Computed values

[rev-vdW-DF2] free-standing 2H-MoS₂ monolayer with O at the S site (remark: a lower bound, as the guest's own compounds aren't counted; not checked against measurements): formation energy when neutral (Mo-rich, with O from O2 gas) = -2.70 eV, formation energy when neutral (S-rich, with O from O2 gas) = -1.36 eV